Calculated properties

PET-OMat-S (machine-learned potential) gives the neutral Ga_{i} defect in As4Ga6PSb (space group Cm, No. 8) (36-atom cell, from the pure elements) a formation energy of 1.5 eV.
r2SCAN+rVV10 predicts that a neutral Zr-on-Zn antisite in ZrCo2Zn (space group P4/mmm) (32-atom cell, from the pure elements) (remark: doubtful: it includes the strain energy of another functional's geometry) has a formation energy of 0.2 eV.
HSE06 hybrid DFT gives the neutral v_{Ga} defect (site 1 of 2) in GaIn2P3 (space group R3, No. 146) (24-atom cell, from the pure elements) (remark: doubtful: it includes the strain energy of another functional's geometry) a formation energy of 5.3 eV.
r2SCAN meta-GGA gives the neutral F_{i} defect in Al2As2In3N3 (space group Cm, No. 8) (30-atom cell, from the pure elements) a formation energy of -2.8 eV.